We ran r2SCAN+rVV10 with HSE06 band edges on O on F's site in SrSb2F12 (P-1) (site 2i at 0.44 0.79 0.09) and found that its trap level Et − Ev (0/1−) is 4.17 eV and its trap depth Ec − Et (0/1−) is 3.08 eV.

We ran HSE06 on an As-for-P substitution (As_P) in P14 Sr3 (#14) (reduced coordinates (0.43, 0.55, 0.82), position 4e) and found that its trap level Et − Ev (2+/0) is 0.23 eV and its trap depth Ec − Et (2+/0) is 2.31 eV.